Relaxed structures from a DFT study of these cases:
- an O vacancy with added 2 H near the interface of orthorhombic Hf0.5Zr0.5O2(100) on amorphous Al2O3
- an O vacancy near the interface of orthorhombic Hf0.5Zr0.5O2(100) on amorphous Al2O3

They can include metastable forms and reference structures, such as a clean host or a free molecule. Learned potentials proposed many of the starting structures, and made any amorphous part.

A periodic cell (Al54H2Hf25O180Zr25), relaxed in r2SCAN:
286
Lattice="11.3069 0 0 0.0483 11.343 0 0 0 24.4208" pbc="T T T"
O 7.107 3.967 0.037
O 6.2 1.594 0.077
O 1.382 3.416 0.148
O 8.616 6.132 0.139
O 3.605 8.193 0.092
O 7.504 8.718 0.112
O 4.483 10.778 0.082
O 4.689 4.488 0.208
O 10.076 10.097 0.358
O 8.975 2.18 0.475
O 11.123 6.46 0.504
O 1.817 10.994 0.504
Zr 6.426 11.091 0.925
Zr 4.135 6.395 1.037
Zr 1.906 1.658 1.121
Zr 8.865 4.261 1.13
Zr 11.096 8.337 1.207
Hf 5.539 3.042 1.443
Hf 1.071 5.074 1.403
Hf 3.249 9.735 1.448
Hf 9.873 0.624 1.53
Hf 7.542 7.22 1.489
O 3.784 1.82 1.78
O 1.544 8.594 2.049
O 8.17 10.952 1.952
O 10.652 4.032 2.051
O 5.928 6.164 2.213
O 9.444 7.923 2.401
O 0.415 1.134 2.481
O 7.311 3.408 2.544
O 2.797 5.637 2.512
O 5.092 10.207 2.454
O 6.062 1.213 2.687
O 3.865 7.997 2.714
O 1.633 3.393 2.765
O 8.371 5.674 2.775
O 10.58 10.268 2.837
O 0.377 6.391 3.093
O 7.097 8.537 3.098
O 2.645 10.933 3.112
O 9.394 1.759 3.201
O 4.875 3.932 3.204
Zr 4.353 0.635 3.711
Zr 8.809 9.658 3.695
Zr 11.148 2.89 3.767
Zr 6.592 5.126 3.849
Zr 2.116 7.424 3.774
Hf 7.557 1.839 4.057
Hf 3.071 4.081 4.098
Hf 9.882 6.368 4.058
Hf 5.328 8.651 4.075
Hf 0.805 10.893 4.083
O 3.173 2.015 4.611
O 9.999 4.335 4.639
O 0.943 8.854 4.632
O 7.714 11.11 4.609
O 5.434 6.609 4.68
O 0.148 1.273 5.117
O 2.412 5.819 5.118
O 9.217 8.092 5.081
O 4.688 10.385 5.109
O 6.936 3.525 5.168
O 5.802 1.296 5.36
O 1.31 3.547 5.393
O 8.092 5.829 5.365
O 3.552 8.124 5.368
O 10.364 10.365 5.414
O 8.844 2.013 5.811
O 4.344 4.283 5.83
O 11.125 6.557 5.805
O 6.623 8.84 5.795
O 2.085 11.07 5.828
Zr 1.949 1.782 6.398
Zr 8.75 4.079 6.398
Zr 4.228 6.36 6.397
Zr 11.013 8.624 6.389
Zr 6.512 10.894 6.381
Hf 9.983 0.61 6.708
Hf 5.494 2.867 6.729
Hf 0.965 5.136 6.714
Hf 7.773 7.414 6.701
Hf 3.259 9.689 6.734
O 6.086 6.252 7.234
O 3.784 1.704 7.289
O 10.589 3.966 7.277
O 1.54 8.559 7.289
O 8.329 10.8 7.291
O 0.457 1.099 7.73
O 7.261 3.398 7.737
O 2.734 5.647 7.707
O 9.535 7.941 7.763
O 5.05 10.188 7.784
O 6.148 1.139 8.028
O 1.619 3.377 8.043
O 8.462 5.666 7.978
O 3.903 7.94 7.99
O 10.671 10.189 8.02
O 7.176 8.497 8.448
O 9.401 1.75 8.466
O 4.899 3.965 8.485
O 0.378 6.264 8.458
O 2.685 10.793 8.502
Zr 4.386 0.58 9.045
Zr 11.105 2.857 9.043
Zr 6.638 5.15 9.001
Zr 2.122 7.362 9.006
Zr 8.879 9.682 9.059
Hf 0.826 10.815 9.306
Hf 7.609 1.845 9.396
Hf 3.101 3.986 9.355
Hf 9.889 6.363 9.369
Hf 5.389 8.564 9.376
O 5.376 6.523 9.815
O 3.186 1.958 9.944
O 0.951 8.801 9.933
O 7.72 11.144 9.937
O 10.021 4.337 9.962
O 2.458 5.705 10.249
O 0.177 1.182 10.303
O 7.048 3.58 10.303
O 9.302 8.093 10.432
O 8.057 5.88 10.549
O 4.738 10.32 10.474
O 3.53 8.041 10.643
O 10.312 10.406 10.626
O 5.745 1.341 10.727
O 1.282 3.481 10.705
O 6.756 8.852 11.014
O 8.864 1.972 11.157
O 11.134 6.583 11.204
O 2.099 10.931 11.217
O 4.369 4.187 11.254
Zr 1.843 1.598 11.558
Zr 4.124 6.254 11.626
Zr 6.555 10.845 11.637
Zr 8.59 4.128 11.651
Zr 11.071 8.723 11.671
Hf 0.842 5.033 11.94
Hf 7.881 7.394 11.97
Hf 3.355 9.525 12.043
Hf 9.993 0.572 12.163
Hf 5.239 2.674 12.283
O 5.94 6.726 12.355
O 10.425 4.108 12.604
O 8.455 10.624 12.702
O 3.377 1.925 12.794
O 2.413 5.921 12.755
O 1.536 8.519 12.802
H 5.166 9.788 12.83
O 0.336 1.575 12.947
O 7.045 3.309 12.964
O 8.298 5.677 13.111
O 11.149 10.325 13.112
O 6.028 0.729 13.236
O 9.66 8.046 13.177
O 3.894 7.738 13.391
O 1.358 3.769 13.741
O 7.298 8.295 13.804
O 9.381 1.957 13.88
Al 10.914 2.977 13.892
O 3.02 10.334 13.913
Al 5.629 7.59 13.954
Al 2.131 7.106 14.108
Al 8.685 9.463 14.097
O 4.412 3.621 14.232
Al 1.262 9.948 14.201
Al 7.886 2.703 14.369
Al 2.832 2.753 14.368
O 0.397 6.308 14.51
Al 7.714 5.7 14.768
O 5.931 5.98 14.821
Al 10.273 7.324 14.783
Al 6.394 0.278 14.886
H 2.718 1.154 14.962
Al 4.476 5.035 15.248
Al 4.083 9.859 15.248
O 1.694 8.454 15.309
O 7.8 10.524 15.279
O 8.076 4.107 15.431
O 2.829 5.793 15.358
O 10.113 9.061 15.412
O 6.958 1.786 15.501
O 10.772 3.84 15.532
Al 1.113 4.686 15.496
O 5.253 8.503 15.47
O 0.858 11.094 15.6
O 8.939 6.603 15.723
O 5.049 11.247 15.828
O 2.056 3.106 15.97
Al 1.742 1.317 16.37
Al 9.386 3.988 16.646
Al 11.088 10.079 16.552
O 3.195 9.943 16.747
O 4.465 4.86 17.004
Al 6.142 8.16 17.01
Al 2.176 8.606 17.032
Al 8.255 10.304 16.977
Al 7.338 1.984 17.193
O 9.083 2.329 17.253
O 1.15 5.305 17.251
O 7.885 8.628 17.32
O 6.662 6.465 17.408
O 9.847 10.949 17.426
Al 2.924 5.632 17.485
Al 4.326 11.1 17.528
O 2.878 0.914 17.709
O 0.497 1.463 17.684
Al 8.568 6.884 17.674
O 7.316 0.29 17.755
O 3.111 7.358 17.786
O 0.68 9.188 17.804
O 6.465 3.215 17.921
Al 5.969 4.86 17.92
O 5.386 9.439 17.919
O 8.979 5.075 17.98
Al 10.158 1.243 18.163
O 10.313 7.155 18.284
Al 0.218 5.877 18.619
O 5.072 0.322 19.009
Al 1.679 1.141 19.075
O 3.096 5.361 19.323
Al 11.319 8.364 19.297
Al 6.907 0.105 19.473
O 1.205 7.044 19.501
Al 4.993 9.227 19.591
O 10.178 2.11 19.744
O 1.667 2.862 19.739
O 5.865 4.956 19.677
O 7.971 6.823 19.712
O 10.844 4.742 19.785
Al 3.054 7.246 19.76
O 3.212 9.214 19.816
O 4.987 7.492 19.867
O 0.529 11.229 19.906
Al 9.036 5.145 19.957
O 8.741 0.165 20.06
O 9.806 8.933 20.128
Al 3.041 3.893 20.247
O 4.443 2.856 20.331
O 8.12 3.703 20.313
Al 6.301 6.477 20.346
O 2.776 0.55 20.403
Al 4.452 1.107 20.444
O 6.79 1.637 20.364
Al 0.069 3.195 20.395
O 6.4 10.021 20.352
Al 6.271 3.389 20.462
Al 8.587 1.97 20.628
Al 10.259 10.622 20.641
Al 2.046 10.276 20.701
O 0.797 8.997 20.956
Al 8.894 7.719 21.131
O 9.305 6.013 21.562
O 3.022 7.196 21.795
O 2.5 4.312 21.935
O 4.989 0.317 21.963
O 7.73 8.721 22.038
O 0.199 2.758 22.106
O 6.406 6.271 22.08
Al 6.311 10.314 22.098
O 6.222 3.531 22.274
O 8.73 2.071 22.395
O 0.456 6.377 22.427
Al 0.268 8.138 22.388
O 2.771 10.134 22.384
O 10.308 10.604 22.396
Al 2.116 5.921 22.634
O 5.282 8.914 22.553
Al 3.573 8.582 22.786
Al 1.775 2.993 22.9
O 9.865 8.017 22.89
Al 3.635 0.154 23.108
Al 6.575 7.8 23.11
Al 10.054 6.016 23.279
O 2.721 1.614 23.361
Al 7.279 2.498 23.377
Al 10.177 2.475 23.408
Al 6.045 4.989 23.396
Al 8.844 9.604 23.39
O 7.433 10.892 23.366
O 10.032 4.235 23.759
O 0.821 8.952 23.813
Al 0.254 10.697 23.799
O 11.15 1.114 24.226
O 5.915 6.7 24.332
O 2.408 5.848 24.364

A periodic cell (Al54H2Hf25O180Zr25, charge +1, net moment 1 μB), relaxed in r2SCAN:
286
Lattice="11.3069 0 0 0.0483 11.343 0 0 0 24.4208" pbc="T T T"
O 7.1 3.96 0.044
O 6.195 1.583 0.079
O 8.609 6.127 0.136
O 3.607 8.178 0.09
O 7.489 8.714 0.109
O 4.481 10.762 0.079
O 1.384 3.408 0.155
O 4.681 4.476 0.205
O 10.066 10.088 0.356
O 8.952 2.17 0.454
O 11.117 6.453 0.497
O 1.809 10.985 0.499
Zr 6.418 11.081 0.924
Zr 4.131 6.382 1.034
Zr 1.905 1.646 1.125
Zr 8.858 4.258 1.128
Zr 11.089 8.328 1.207
Hf 5.534 3.033 1.439
Hf 1.065 5.067 1.399
Hf 3.243 9.725 1.443
Hf 9.862 0.619 1.523
Hf 7.534 7.215 1.484
O 3.782 1.811 1.787
O 8.165 10.944 1.948
O 10.645 4.023 2.046
O 1.54 8.586 2.043
O 5.921 6.16 2.212
O 9.436 7.917 2.396
O 0.404 1.129 2.475
O 7.305 3.402 2.546
O 2.789 5.629 2.508
O 5.083 10.201 2.453
O 6.06 1.205 2.683
O 3.859 7.989 2.709
O 1.625 3.386 2.765
O 8.364 5.668 2.772
O 10.575 10.261 2.826
O 0.369 6.388 3.085
O 7.091 8.533 3.092
O 2.637 10.931 3.101
O 9.385 1.755 3.192
O 4.871 3.926 3.202
Zr 4.346 0.633 3.701
Zr 8.803 9.654 3.684
Zr 11.14 2.884 3.76
Zr 6.585 5.12 3.843
Zr 2.11 7.417 3.766
Hf 7.549 1.837 4.05
Hf 3.065 4.075 4.092
Hf 9.874 6.364 4.05
Hf 5.321 8.647 4.065
Hf 0.798 10.89 4.07
O 3.164 2.01 4.606
O 9.995 4.332 4.639
O 0.937 8.851 4.623
O 7.709 11.108 4.603
O 5.433 6.606 4.679
O 0.142 1.269 5.112
O 2.406 5.813 5.113
O 9.211 8.088 5.072
O 4.681 10.381 5.104
O 6.932 3.523 5.174
O 5.794 1.296 5.35
O 1.301 3.542 5.39
O 8.087 5.826 5.362
O 3.545 8.118 5.359
O 10.355 10.364 5.4
O 8.838 2.014 5.808
O 4.339 4.278 5.826
O 11.12 6.554 5.797
O 6.617 8.839 5.788
O 2.077 11.067 5.818
Zr 1.946 1.776 6.384
Zr 8.746 4.077 6.39
Zr 4.225 6.354 6.386
Zr 11.007 8.622 6.37
Zr 6.509 10.893 6.363
Hf 9.98 0.608 6.692
Hf 5.496 2.867 6.721
Hf 0.96 5.134 6.702
Hf 7.763 7.413 6.688
Hf 3.255 9.686 6.714
O 6.082 6.248 7.236
O 3.785 1.702 7.276
O 10.581 3.969 7.284
O 1.534 8.561 7.277
O 8.325 10.801 7.28
O 0.452 1.096 7.725
O 2.729 5.641 7.701
O 9.526 7.939 7.75
O 7.265 3.397 7.754
O 5.047 10.186 7.775
O 6.154 1.139 8.013
O 1.612 3.37 8.037
O 8.456 5.661 7.976
O 3.899 7.938 7.979
O 10.663 10.184 7.999
O 0.373 6.268 8.447
O 7.17 8.5 8.441
O 9.402 1.75 8.465
O 4.901 3.966 8.478
O 2.683 10.794 8.486
Zr 4.39 0.577 9.012
Zr 11.102 2.856 9.032
Zr 6.63 5.149 8.998
Zr 2.115 7.368 8.986
Zr 8.87 9.691 9.037
Hf 3.095 3.998 9.333
Hf 9.88 6.378 9.341
Hf 0.819 10.811 9.273
Hf 7.607 1.857 9.388
Hf 5.38 8.572 9.357
O 5.372 6.53 9.813
O 3.201 1.962 9.921
O 0.934 8.8 9.913
O 7.719 11.157 9.925
O 10.054 4.352 9.985
O 2.447 5.713 10.233
O 0.183 1.177 10.302
O 7.023 3.579 10.343
O 9.291 8.101 10.409
O 8.062 5.875 10.541
O 4.736 10.33 10.468
O 3.522 8.051 10.634
O 10.305 10.42 10.608
O 5.755 1.344 10.698
O 1.301 3.478 10.707
O 6.744 8.863 11.004
O 8.89 2 11.153
O 4.361 4.2 11.225
O 11.121 6.6 11.19
O 2.102 10.912 11.184
Zr 1.876 1.569 11.502
Zr 8.626 4.143 11.648
Zr 4.12 6.255 11.603
Zr 11.054 8.745 11.638
Zr 6.564 10.856 11.622
Hf 0.818 5.052 11.892
Hf 7.864 7.4 11.944
Hf 3.369 9.543 12.022
Hf 10.036 0.611 12.153
Hf 5.314 2.703 12.211
O 5.93 6.715 12.356
O 10.458 4.112 12.653
O 2.378 5.954 12.722
O 8.46 10.686 12.68
O 3.408 1.945 12.761
O 1.529 8.537 12.786
H 5.154 9.824 12.845
O 0.411 1.64 12.93
O 7.095 3.309 12.97
O 8.313 5.695 13.113
O 9.618 8.085 13.122
O 11.155 10.351 13.088
O 6.012 0.764 13.205
O 3.891 7.76 13.381
O 7.269 8.347 13.752
O 9.453 1.939 13.906
Al 10.982 2.971 13.947
O 1.372 3.9 13.881
Al 5.636 7.607 13.942
O 2.987 10.383 13.897
Al 2.151 7.173 14.04
O 4.411 3.75 14.145
Al 8.638 9.511 14.056
Al 2.868 2.884 14.172
Al 1.248 9.917 14.168
Al 7.944 2.681 14.362
O 0.321 6.405 14.48
Al 10.159 7.355 14.724
Al 7.712 5.658 14.766
O 5.945 6.007 14.832
Al 6.35 0.306 14.86
Al 4.463 5.104 15.225
Al 4.075 9.866 15.207
O 2.782 5.819 15.328
O 1.699 8.443 15.284
O 7.741 10.534 15.251
O 8.136 4.081 15.427
Al 0.972 4.975 15.395
O 10.037 9.056 15.363
O 6.968 1.793 15.471
O 2.26 2.123 15.535
O 5.234 8.504 15.462
O 10.825 3.858 15.593
O 0.8 10.969 15.609
O 8.887 6.615 15.713
O 5.01 11.261 15.806
Al 1.599 0.933 16.526
Al 10.992 9.987 16.551
Al 9.401 3.93 16.693
O 3.169 9.956 16.692
Al 8.177 10.295 16.949
O 4.424 4.86 16.975
Al 6.099 8.149 17.013
Al 2.164 8.614 17.007
H 4.666 2.164 17.059
Al 7.311 1.981 17.171
O 1.172 5.251 17.212
O 9.06 2.283 17.308
O 7.837 8.618 17.308
O 6.623 6.458 17.424
O 9.777 10.889 17.401
Al 2.921 5.659 17.505
Al 4.312 11.073 17.541
O 7.236 0.285 17.721
Al 8.543 6.878 17.666
O 0.403 1.356 17.767
O 3.116 7.379 17.768
O 0.663 9.173 17.79
O 2.77 0.729 17.858
O 6.469 3.244 17.884
Al 5.926 4.867 17.923
O 5.346 9.446 17.913
O 8.991 5.073 17.973
O 10.309 7.16 18.245
Al 10.048 1.135 18.299
Al 0.207 5.874 18.58
O 5.032 0.286 19.056
Al 1.604 1.122 19.179
O 3.1 5.366 19.316
Al 11.314 8.351 19.294
Al 6.883 0.125 19.449
O 1.211 7.036 19.45
Al 5.002 9.253 19.605
O 1.664 2.88 19.729
O 5.831 4.946 19.681
O 7.97 6.814 19.702
O 10.199 2.173 19.789
O 10.849 4.779 19.78
Al 3.057 7.264 19.77
O 3.214 9.226 19.829
O 8.829 0.226 19.884
O 4.993 7.508 19.856
Al 9.035 5.159 19.951
O 0.504 11.198 19.962
O 9.794 8.922 20.122
Al 3.05 3.895 20.245
O 6.827 1.64 20.346
O 4.442 2.839 20.326
O 8.099 3.734 20.308
Al 6.294 6.47 20.338
O 6.449 10.028 20.343
Al 0.085 3.25 20.421
O 2.718 0.571 20.515
Al 4.396 1.092 20.471
Al 6.264 3.385 20.483
Al 8.603 2.024 20.618
Al 10.24 10.601 20.647
Al 2.035 10.255 20.737
O 0.796 8.956 20.954
Al 8.889 7.71 21.139
O 9.301 6.007 21.562
O 3.02 7.187 21.783
O 2.517 4.307 21.933
O 4.985 0.298 21.961
O 7.725 8.709 22.039
O 0.221 2.779 22.119
O 6.4 6.257 22.072
Al 6.312 10.307 22.095
O 6.227 3.508 22.285
O 8.74 2.064 22.381
O 0.455 6.357 22.42
Al 0.263 8.115 22.394
O 2.765 10.107 22.404
O 10.266 10.592 22.393
O 5.28 8.902 22.53
Al 2.117 5.912 22.631
Al 3.577 8.565 22.788
Al 1.796 2.992 22.913
O 9.859 8.003 22.887
Al 3.626 0.139 23.112
Al 6.568 7.787 23.104
Al 10.046 6.007 23.282
O 2.735 1.611 23.381
Al 7.303 2.48 23.4
Al 10.184 2.473 23.401
Al 6.042 4.974 23.395
Al 8.833 9.594 23.395
O 7.432 10.889 23.358
O 10.023 4.228 23.758
O 0.807 8.946 23.809
Al 0.239 10.688 23.8
O 11.14 1.105 24.217
O 5.91 6.686 24.325
O 2.403 5.841 24.359

A periodic cell (Al54H2Hf25O180Zr25, charge -1, net moment 1 μB), relaxed in r2SCAN:
286
Lattice="11.3069 0 0 0.0483 11.343 0 0 0 24.4208" pbc="T T T"
O 7.109 3.97 0.027
O 6.196 1.601 0.069
O 1.381 3.416 0.142
O 8.619 6.129 0.14
O 3.606 8.194 0.093
O 7.517 8.708 0.105
O 4.483 10.781 0.078
O 4.69 4.491 0.203
O 10.08 10.092 0.358
O 8.98 2.182 0.479
O 11.126 6.46 0.499
O 1.819 10.995 0.498
Zr 6.423 11.103 0.93
Zr 4.137 6.398 1.039
Zr 1.906 1.66 1.12
Zr 8.865 4.26 1.133
Zr 11.098 8.333 1.212
Hf 5.538 3.048 1.441
Hf 1.073 5.076 1.404
Hf 3.253 9.739 1.449
Hf 9.874 0.623 1.531
Hf 7.546 7.22 1.491
O 3.784 1.827 1.769
O 8.17 10.953 1.944
O 10.654 4.036 2.046
O 1.547 8.599 2.048
O 5.93 6.164 2.209
O 9.445 7.925 2.4
O 5.095 10.21 2.447
O 0.417 1.137 2.476
O 7.311 3.411 2.537
O 2.797 5.641 2.51
O 6.061 1.218 2.679
O 3.867 8.001 2.713
O 1.633 3.398 2.762
O 8.371 5.676 2.776
O 10.578 10.272 2.837
O 0.376 6.4 3.085
O 7.098 8.539 3.093
O 2.646 10.94 3.103
O 9.395 1.764 3.195
O 4.874 3.937 3.198
Zr 4.354 0.638 3.715
Zr 8.811 9.659 3.702
Zr 11.149 2.893 3.77
Zr 2.118 7.429 3.78
Zr 6.591 5.131 3.854
Hf 7.558 1.842 4.057
Hf 3.072 4.085 4.102
Hf 9.884 6.37 4.065
Hf 5.331 8.652 4.08
Hf 0.807 10.896 4.085
O 3.175 2.02 4.603
O 9.998 4.338 4.632
O 0.944 8.857 4.629
O 7.714 11.114 4.598
O 5.432 6.611 4.676
O 0.147 1.276 5.107
O 2.41 5.823 5.115
O 9.217 8.095 5.081
O 4.688 10.388 5.098
O 6.935 3.528 5.159
O 5.802 1.299 5.351
O 1.312 3.55 5.391
O 8.093 5.834 5.368
O 3.554 8.127 5.367
O 10.368 10.368 5.411
O 8.842 2.018 5.801
O 4.346 4.288 5.824
O 11.127 6.559 5.8
O 6.627 8.842 5.79
O 2.088 11.076 5.815
Zr 1.95 1.785 6.406
Zr 8.745 4.081 6.406
Zr 4.225 6.364 6.405
Zr 11.009 8.629 6.4
Zr 6.511 10.9 6.386
Hf 9.979 0.614 6.71
Hf 5.491 2.866 6.733
Hf 0.965 5.138 6.722
Hf 7.774 7.42 6.715
Hf 3.254 9.694 6.738
O 6.083 6.263 7.236
O 3.785 1.704 7.28
O 10.587 3.969 7.266
O 1.536 8.562 7.285
O 8.329 10.802 7.276
O 0.452 1.107 7.711
O 7.254 3.407 7.724
O 2.733 5.654 7.705
O 9.539 7.94 7.764
O 5.048 10.192 7.762
O 6.153 1.138 8.015
O 1.615 3.384 8.044
O 8.458 5.671 7.981
O 3.896 7.944 7.991
O 10.665 10.199 8.019
O 9.393 1.755 8.456
O 4.894 3.963 8.478
O 0.372 6.267 8.453
O 7.177 8.508 8.452
O 2.673 10.8 8.481
Zr 11.1 2.859 9.046
Zr 6.637 5.141 9.005
Zr 2.12 7.36 9.018
Zr 4.398 0.57 9.056
Zr 8.869 9.708 9.083
Hf 0.827 10.814 9.304
Hf 7.608 1.813 9.418
Hf 3.104 3.973 9.377
Hf 9.887 6.377 9.377
Hf 5.388 8.552 9.38
O 5.367 6.509 9.814
O 3.163 1.943 9.931
O 0.942 8.797 9.925
O 7.723 11.136 9.936
O 10.024 4.347 9.95
O 0.189 1.188 10.272
O 7.057 3.575 10.293
O 2.436 5.698 10.252
O 9.288 8.107 10.444
O 4.671 10.278 10.42
O 8.055 5.883 10.553
O 10.323 10.416 10.636
O 5.706 1.366 10.707
O 1.276 3.477 10.71
O 3.519 8.021 10.651
O 6.704 8.816 11.042
O 8.876 1.978 11.153
O 4.348 4.189 11.238
O 11.132 6.588 11.198
O 2.084 10.92 11.214
Zr 1.823 1.588 11.56
Zr 4.126 6.245 11.631
Zr 8.591 4.126 11.651
Zr 11.078 8.733 11.683
Zr 6.461 10.804 11.698
Hf 0.847 5.039 11.934
Hf 7.882 7.389 11.981
Hf 3.379 9.547 12.028
Hf 9.951 0.551 12.191
Hf 5.243 2.65 12.278
O 5.941 6.707 12.37
O 10.431 4.115 12.591
O 3.354 1.945 12.786
O 2.418 5.915 12.765
O 1.534 8.51 12.811
O 8.485 10.607 12.751
O 0.313 1.575 12.947
O 7.037 3.357 12.953
H 5.203 9.805 12.991
O 8.323 5.675 13.111
O 11.166 10.329 13.118
O 9.683 8.042 13.184
O 6.02 0.869 13.252
O 3.896 7.74 13.401
O 1.347 3.774 13.745
O 9.354 1.985 13.877
Al 10.9 2.983 13.881
O 7.346 8.197 13.874
O 3.013 10.343 13.908
Al 5.632 7.59 13.962
Al 2.134 7.115 14.102
Al 8.677 9.441 14.12
O 4.399 3.63 14.236
Al 1.271 9.945 14.199
Al 7.85 2.721 14.361
Al 2.826 2.762 14.36
O 0.404 6.3 14.515
Al 6.405 0.271 14.845
Al 7.714 5.729 14.759
O 5.929 5.978 14.831
Al 10.286 7.32 14.786
H 2.725 1.158 14.959
Al 4.477 5.036 15.248
Al 4.12 9.865 15.208
O 1.676 8.45 15.313
O 7.796 10.511 15.295
O 8.047 4.124 15.433
O 2.831 5.8 15.375
O 10.111 9.052 15.43
O 6.973 1.771 15.509
O 10.76 3.847 15.526
Al 1.105 4.686 15.489
O 5.26 8.49 15.484
O 0.862 11.092 15.607
O 8.966 6.583 15.741
O 5.071 11.251 15.82
O 2.049 3.105 15.969
Al 1.751 1.312 16.359
Al 9.37 4.007 16.629
Al 11.096 10.072 16.554
O 3.22 9.936 16.714
O 4.471 4.857 17.007
Al 6.154 8.159 17.009
Al 2.19 8.613 17.019
Al 8.262 10.304 16.983
Al 7.341 1.981 17.193
O 9.085 2.345 17.244
O 1.147 5.3 17.252
O 7.897 8.626 17.333
O 6.671 6.465 17.413
O 9.859 10.953 17.433
Al 2.923 5.634 17.467
Al 4.34 11.093 17.507
O 2.882 0.899 17.702
O 0.51 1.468 17.681
Al 8.578 6.881 17.672
O 7.338 0.293 17.773
O 3.106 7.358 17.79
O 0.695 9.188 17.81
O 6.47 3.207 17.94
Al 5.977 4.857 17.914
O 5.397 9.438 17.921
O 8.975 5.072 17.988
Al 10.167 1.26 18.133
O 10.32 7.149 18.291
Al 0.223 5.869 18.622
O 5.077 0.321 18.998
Al 1.688 1.132 19.068
O 3.096 5.356 19.315
Al 11.329 8.358 19.297
Al 6.907 0.099 19.479
O 1.206 7.033 19.511
Al 4.99 9.223 19.587
O 10.172 2.088 19.736
O 1.667 2.852 19.74
O 5.871 4.958 19.673
O 7.975 6.824 19.717
O 10.844 4.728 19.783
Al 3.054 7.239 19.752
O 3.212 9.21 19.813
O 4.986 7.489 19.867
O 0.536 11.225 19.912
Al 9.037 5.139 19.953
O 8.724 0.148 20.102
O 9.815 8.93 20.128
Al 3.038 3.89 20.239
O 4.441 2.855 20.322
O 8.124 3.694 20.314
Al 6.305 6.478 20.342
O 2.785 0.544 20.398
Al 4.46 1.104 20.435
O 6.782 1.633 20.369
Al 0.063 3.178 20.387
Al 6.272 3.387 20.447
O 6.389 10.018 20.357
Al 8.582 1.957 20.631
Al 10.261 10.62 20.642
Al 2.049 10.273 20.7
O 0.805 8.991 20.958
Al 8.899 7.716 21.13
O 9.311 6.008 21.56
O 3.028 7.192 21.797
O 2.498 4.309 21.93
O 4.99 0.319 21.962
O 7.735 8.721 22.034
O 0.193 2.751 22.101
O 6.411 6.273 22.077
Al 6.311 10.314 22.101
O 6.215 3.537 22.263
O 8.725 2.071 22.398
O 0.46 6.374 22.426
Al 0.272 8.135 22.389
O 2.776 10.13 22.381
O 10.316 10.598 22.397
Al 2.119 5.918 22.633
O 5.286 8.912 22.558
Al 3.577 8.58 22.786
Al 1.769 2.991 22.894
O 9.868 8.012 22.885
Al 3.635 0.154 23.105
Al 6.582 7.8 23.109
Al 10.056 6.013 23.279
O 2.717 1.613 23.352
Al 7.268 2.505 23.365
Al 10.172 2.474 23.411
Al 6.044 4.993 23.391
Al 8.847 9.601 23.39
O 7.434 10.889 23.369
O 10.033 4.233 23.756
O 0.824 8.948 23.814
Al 0.257 10.693 23.801
O 11.149 1.111 24.224
O 5.915 6.701 24.328
O 2.411 5.848 24.362
